Computed values

Ti2CN [P4/mmm]; GGA-PBE; a-axis length 3.031 Å; unit cell dimension c 4.286 Å
Mo₂Re [No. 69], (100) facet, film thickness 4.7 Å; GGA-PBEsol; work function Φ 4.20 eV
Pt₂GeSi [No. 31]; GGA-PBE; volume per atom 16.1 Å^3/atom
Zr₂BC [No. 166], (101̄0) facet, film thickness 4.8 Å; GGA-PBE; avg. NN distance rNN 2.162 Å; extent of the slab's atomic coordinates along the surface normal 4.158 Å; minimum nearest-neighbour distance 1.770 Å
rutile TiO2 [P42/mnm]; HSEsol; calculated electronic band gap 3.34 eV; vs observed: band gap 3.0 eV (rutile, direct)
WNbS₂Se₂ [No. 156], Bi-for-Se substitution (Bi_Se) (next to 3 Nb), dopant: Bi, 25%; LDA; density of states within about 0.4 eV of the Fermi energy 0.309 states/eV per atom
TiNb₂MoN₄ [No. 164]; GGA-PBEsol; enthalpy of formation -1.25 eV atom⁻¹
Ga₂AlP₂Sb [No. 156]; GGA-PBEsol; frequency of the lowest Γ-point optical mode (negative values denote imaginary frequencies) 49.79 cm-1
BiSbS3 [R3m], sheet, 3 layers; GGA-PBE; calculated electronic band gap 0.52 eV
Ga₂AlPAs₂ [No. 44], (010) facet, film thickness 6.0 Å; PET-MAD-S 1.6 (machine-learned potential); surface energy γ 0.83 J m⁻²
Nb6AsP5 [C2], Ti substituting for Nb (site 4 of 4), 8.33% Ti; GGA-PBE; a-axis length 4.758 Å; unit-cell parameter b 11.49 Å; unit cell dimension c 7.498 Å; average distance from the dopant site to its 6 nearest neighbors 2.542 Å; relative variation of the volume per atom -0.192 %
SiGe [Iba2]; LDA (remark: doubtful: it includes the strain energy of another functional's geometry); enthalpy of formation 0.14 eV atom⁻¹
Zr₄CN₃ [No. 12], (010) facet, film thickness 4.9 Å; r²SCAN (remark: doubtful: it includes the strain energy of another functional's geometry); surface energy γ 3.13 J m⁻²
Ta₂NbN₃ [No. 190], vanadium-for-Ta substitution (6-fold site), dopant: V, 25%; WC; density of states within about 0.4 eV of the Fermi energy 0.166 states/eV per atom
Sc₃AlInN₅ [No. 8]; B3LYP; calculated electronic band gap 2.75 eV
Cu [Fm-3m]; r²SCAN; density of states within about 0.4 eV of the Fermi energy 0.311 states/eV per atom
Sb₂SeTe₂ [No. 8], (010) facet, film thickness 4.2 Å; GGA-PBE; IP 4.98 eV
TiSnS₄ [No. 74]; PET-OMat-S+D3(BJ) (machine-learned potential); modulus of rigidity (Hill average) 28.41 GPa; aggregate Young's modulus Y (VRH) 70.69 GPa; Voigt-Reuss-Hill Poisson ratio ν_VRH 0.244; speed of sound (longitudinal, polycrystalline) 4.651 km/s; polycrystalline transverse sound velocity 2.706 km/s; Debye temperature from elastic constants 323.8 K
TaMoS₄ [No. 59]; PBE+D3(BJ); a-axis length 3.234 Å; unit-cell parameter b 11.94 Å; unit cell dimension c 5.606 Å; ρ_calc 6.214 g cm⁻³; avg. NN distance rNN 2.420 Å; avg. interlayer spacing 5.972 Å
PtFeCo₆ [No. 225]; PET-OMat-S (machine-learned potential); modulus of rigidity (Hill average) 87.10 GPa; aggregate Young's modulus Y (VRH) 225.2 GPa; c11 246.9 GPa; c12 148.3 GPa; c44 127.5 GPa; highest zone-center phonon frequency of the computed cell 265.2 cm-1
beta-silicon nitride, (0001) facet, film thickness 7.3 Å; PW91; electron affinity χ 3.97 eV; vs observed: Si3N4 (amorphous): electron affinity 2 eV
PbSnO2 [R3m], (11-20) surface, 3.8 Å film; PET-OMAD-S (machine-learned potential); surface energy γ -0.06 J m⁻²
InGaAl4P6 [P3m1]; LDA; volume per atom 20.7 Å^3/atom
MoFeGa [No. 107], (100) facet, film thickness 4.3 Å; revPBE (remark: doubtful: it includes the strain energy of another functional's geometry); surface energy γ 2.35 J m⁻²